formula  space group  case  theory  remark  result
La8Bi2SbAs3Te2  P-1  -  PET-OMat-S (machine-learned potential)  -  GH 29.32 GPa; E_Hill 74.84 GPa; largest normal-mode wavenumber at the simulation cell's Brillouin-zone center 151.7 cm-1; mixing enthalpy with respect to P-1 La4BiAs2Te and P-1 La4BiSb2Te 16.01 meV/atom; Poisson's ratio (Voigt–Reuss–Hill average) 0.276; longitudinal sound speed in the polycrystalline material 3.776 km s⁻¹
rhombohedral In3Ga4AlN8  R3m, no. 160  neutral gallium vacancy defect (VGa) (site 2 of 4), 48-atom cell, μi = μi(pure element)  PET-OMat-S (machine-learned potential)  -  ΔEf 6.7 eV
tetragonal Pt9ZnSn2  P4/mmm, no. 123  -  optB88-vdW  -  DOS near EF (about ±0.4 eV) 0.545 states/eV per atom
trigonal Rb2LiCoCl6  P-3m1, no. 164  (11-20)-oriented surface, film thickness 10.3 Å  vdW-DF3-opt2  doubtful: it includes the strain energy of another functional's geometry  specific surface energy 0.3 J m-2
tetragonal Ga2GeTe  I-42d, no. 122  (1 1 0)-oriented surface, film thickness 12.6 Å  HISS  -  calculated minimum direct band gap 1.564 eV
YMn4Si2  Cmmm  (110) surface, 14.7 Å film  PBEsol  -  specific surface energy 2.7 J m-2
tetragonal Co2Pt  I41/amd, no. 141  (0 0 1)-oriented surface, film thickness 5.5 Å  r2SCAN  doubtful  net spin moment 1.5 μB per atom
tetragonal Ta3Mo5  P4/mmm, no. 123  molybdenum-site tungsten (WMo) (next to 2 Mo and 6 Ta), 1 in every 20 substituted  BEEF-vdW  -  DOS near EF (about ±0.4 eV) 0.589 states/eV per atom